Within PBEsol, Zr5CdPb3 (space group P63/mcm) is found to have a D(E) averaged from about 0.4 eV below to about 0.4 eV above E_F of 0.754 states/eV per atom. Within HSE06, AuSbAs (space group P213) (at 1 GPa) is found to have a D(E) averaged from about 0.4 eV below to about 0.4 eV above E_F of 0.341 states/eV per atom. Within WC, CoPt3Al12 (space group P4/mmm) (-1.5% biaxial strain in the (001) plane) is found to have a D(E) averaged from about 0.4 eV below to about 0.4 eV above E_F of 0.403 states/eV per atom. Ir2CoPdSi2 (space group P3m1) was studied in HSE06, where its D(E) averaged from about 0.4 eV below to about 0.4 eV above E_F equals 0.281 states/eV per atom, its spin polarization P close to the Fermi level equals -3.47 % and its maximum local spin moment equals 2.242 Bohr magnetons. Within TASK, Ti3Nb3CN5 (space group P3m1) (using the Ti3Cr3CN5 cell parameters) is found to have a D(E) averaged from about 0.4 eV below to about 0.4 eV above E_F of 0.379 states/eV per atom. Within r²SCAN+rVV10, Ti4Rh4As3P (space group Pm) is found to have a D(E) averaged from about 0.4 eV below to about 0.4 eV above E_F of 0.383 states/eV per atom. Within rVV10, Al2OTeCl2 (space group Pmmn) (external pressure of 1 GPa) is found to have a D(E) averaged from about 0.4 eV below to about 0.4 eV above E_F of 0.147 states/eV per atom. Ca3HfMoO7 (space group I4mm) was studied in WC, where its D(E) averaged from about 0.4 eV below to about 0.4 eV above E_F equals 0.248 states/eV per atom. Mn2Ni3Ge (space group P63/mmc) was studied in HSE06, where its D(E) averaged from about 0.4 eV below to about 0.4 eV above E_F equals 0.330 states/eV per atom, its spin polarization P close to the Fermi level equals -1.37 % and its maximum local spin moment equals 4.286 Bohr magnetons. IrPdNi4Ge4Si2 (space group I4mm) was studied in SOGGA, where its D(E) averaged from about 0.4 eV below to about 0.4 eV above E_F equals 0.483 states/eV per atom. Within PBEsol, Ba3SrNi2As2O12 (space group P-4m2) is found to have a D(E) averaged from about 0.4 eV below to about 0.4 eV above E_F of 0.672 states/eV per atom. Within rev-vdW-DF2, C12H36Br2P4Tc (space group I-42m) is found to have a D(E) averaged from about 0.4 eV below to about 0.4 eV above E_F of 0.060 states/eV per atom, a spin polarization P close to the Fermi level of -69.44 % and a maximum local spin moment of 0.785 Bohr magnetons. Within HSE06, Sr3Ta2HfO9 (space group P-3m1) is found to have a D(E) averaged from about 0.4 eV below to about 0.4 eV above E_F of 0.190 states/eV per atom, a Hill shear modulus of 82.61 GPa, an isotropic Young's modulus in the Voigt–Reuss–Hill (VRH) scheme of 216.7 GPa, a c11 of 294.5 GPa, a c12 of 128.6 GPa and a c13 of 152.8 GPa. Within LAK, Ni3AgIn4 (space group Im-3m) (remark: doubtful) is found to have a D(E) averaged from about 0.4 eV below to about 0.4 eV above E_F of 0.425 states/eV per atom. LaAg2AlPb (space group P4/mmm) was studied in r²SCAN, where its D(E) averaged from about 0.4 eV below to about 0.4 eV above E_F equals 0.430 states/eV per atom. Within PBEsol, NbV7C8 (space group P3m1) is found to have a D(E) averaged from about 0.4 eV below to about 0.4 eV above E_F of 0.697 states/eV per atom.